1. triclinic Cd1 Hg3 Mg2 O6 [P1, No. 1]: PBEsol+D3(BJ) mean atomic volume 14.9 Å^3/atom
2. RuNiSi [Pnma]: r2SCAN+rVV10 mean atomic volume 11.8 Å^3/atom
3. cubic Al4 N3 P1 [Pm-3m, No. 221]: r2SCAN mean atomic volume 10.3 Å^3/atom
4. trigonal Bi1 Br6 Cs1 Sr1 [P312, No. 149]: PET-OMAD-S+D3(BJ) (machine-learned potential) (remark: doubtful: it relaxed to a cell whose proportions differ from the given one's by over 8%) mean atomic volume 39.2 Å^3/atom